| Formula | Case | Functional | Bader charge on F in the ground state [e] | Initial-state F 1s CLS range over like atoms (max − min) [eV] |
|---|---|---|---|---|
| surface-hydroxylated (0001) α-Al₂O₃ (areal density of bridging OH = 15.3 nm⁻²) | F atom (bonded to Br; accepting 2 H bonds from O; one of 3 alike) of intact adsorbed BrF3, areal coverage of 0.73 per square nanometer | r2SCAN on r2SCAN+rVV10 geometries | -0.59 | 0.32 |